Calculated properties

When a neutral Pt vacancy in TiPt5Ga (P4/mmm) is calculated with r2SCAN with the RPA's correction, the Pt vacancy formation energy with RPA correction is 1.72 eV. When a neutral Pt vacancy (V_Pt) in cubic Pt7Sc (Fm-3m, No. 225) is calculated with r2SCAN with the RPA's correction, the Pt vacancy formation energy with RPA correction is 1.48 eV. We ran r2SCAN with the RPA's correction on a neutral Pt vacancy (V_Pt) in tetragonal Pt5SiTh (P4/mmm, No. 123) and found that its Pt vacancy formation energy with RPA correction is 1.39 eV. We ran r2SCAN with the RPA's correction on a neutral Pt vacancy (V_Pt) in tetragonal InPt5Si (P4/mmm, No. 123) and found that its Pt vacancy formation energy with RPA correction is 0.94 eV. We ran r2SCAN with the RPA's correction on a neutral Pt vacancy (V_Pt) in L11 CuPt and found that its Pt vacancy formation energy with RPA correction is 1.94 eV.